DFT results

| Compound | Symmetry | System | Theory | Remark | Result |
|---|---|---|---|---|---|
| 3C-SiC | - | Ti(C) | hybrid DFT (HSE06) | less sure for a partly filled d or f shell; a charge may not be stable; this method missed its lab check | trap level E_t − E_v (3+/2+) 0.09 eV; trap depth E_c − E_t (3+/2+) 2.14 eV |
| HfO2 | Pca21 | Ba(Hf) | r²SCAN with HSE06 band edges + a polaron self-interaction correction | a charge may not be stable; the host's gap may be too narrow; the carriers probably lie mostly on the host's atoms | trap level E_t − E_v (−/2−) 1.65 eV; trap depth E_c − E_t (−/2−) 4.44 eV |